According to MS2, Reuss's bound, as under hydrostatic pressure, paraelectric SbSI has a bulk elastic modulus of 12 GPa.